DFT results

formula & system & theory & remark & result \\
\hline
α-cristobalite SiO2(101) with 4.9 single silanols per nm² & ordered monolayer of the silanetriol C8H20O3Si (O-H* + R-Si(OH)3 → O-Si(OH)2R* + H2O, R = octyl) & r²SCAN+rVV10 on rev-vdW-DF2 geometries & not checked against measurements; the silanes aren't cross-linked; a small difference, which magnifies errors & reaction energy per added molecule (on going from 2.45 to 4.90 per nm², negative if favourable) -1.2 eV \\
clean (110) surface of tungsten & reaction [C6H4N3]H* + Hf(NMe2)4 → [C6H4N3]Hf(NMe2)3* + HNMe2 (Hf(NMe2)4 = tetrakis(dimethylamido)hafnium) at a full inhibitor layer of benzotriazole (bound by benzotriazole → C6H5N3*; 2.0 per nm²), slab cell with a surface area of 1.48 nm² & r²SCAN+rVV10 & - & Bader charge of the reacting H atom at the transition state 0.48 e; Bader charge of the reacting Hf atom at the transition state 2.39 e \\
gas-phase dissociation Hf(NH2)(NMe2)2⁻ → Hf(NH2)(NMe2)⁻ + NMe2 & - & ωB97M-V//ωB97X-D3(BJ) & not checked against measurements & dissociation energy at 0 K 3.85 eV \\
Ga/Ta co-substituted Pca2₁ ZrO$_2$ (Ga on 3.12% of cation sites, Ta on 3.12% of cation sites) & σ = 0, single SQS configuration, Zr$_{30}$GaTaO$_{64}$ & LDA & - & mean static permittivity (at fixed strain) 25.1; static permittivity along the long axis a (at fixed strain) 21.4; static permittivity along b (at fixed strain) 27.3; static permittivity along the polar axis c (at fixed strain) 26.5 \\
acac adsorbed on Al/Ni-terminated NiAl(110) precovered with 12.8 Al per nm² & 0.94 nm² cell, acac: acetylacetonate & optB88-vdW//rev-vdW-DF2 & the same calculation in rev-vdW-DF2 missed its lab check on clean surfaces; the surface itself rearranges & formation energy (against CH4(g), H2O(g) and H2(g)) 2.77 eV; change in adsorption energy from the clean surface (positive if weaker) -0.93 eV \\
transition state of the gas-phase ligand metathesis of MoF$_6$ with BCl$_3$ yielding MoClF$_5$ and BCl$_2$F & singlet pathway, elementary step 1 of 2 & ωB97X-D3(BJ) & - & magnitude of the imaginary frequency 241 cm-1; total Hirshfeld charge on the first reactant's atoms 0.05 e \\
aqueous half-reaction [SnCl2(OH)2(H2O)2] + 2 H⁺ + 2 e⁻ ⇌ [SnCl2(H2O)2] + 2 H2O & - & r²SCAN-D4/SMD//B3LYP-D4 with no outer waters & the same calculation in ωB97M-V/SMD missed its lab check; the method's mean absolute error on like measurements is 0.26 V & standard reduction potential vs SHE 0.35 V \\
Si$_3$H$_8$ adsorbed on the Cl-precovered Si-terminated C54-TiSi$_2$(111) surface (10.3 Cl/nm²) & lateral cell area: 1.36 nm² & rev-vdW-DF2 & this method missed its lab check on clean surfaces; the surface itself rearranges; the layer rearranges into a lower form than its reference; an adsorbed state may be short-lived; it may split as it lands; the layer has a lower arrangement that the search missed; may include a further rebuilding of the surface; it binds differently on the clean surface & change in adsorption energy from the clean surface (positive if weaker) 0.44 eV \\